IrFeO4 (No. 109)
functional: HSE06
computed band-gap energy: 1.0 eV

Ba16LaMn7O32 (C2/m)
functional: Slack's formula on r2SCAN+U's elastic constants
Slack-model lattice thermal conductivity κL at room temperature: 2.0 W/(m·K)

WY3O7 (No. 63)
functional: r2SCAN+U
formation energy of a surface O vacancy: 4.94 eV

MoScB2 (No. 38)
functional: r2SCAN
ΔEf: -0.6 eV/atom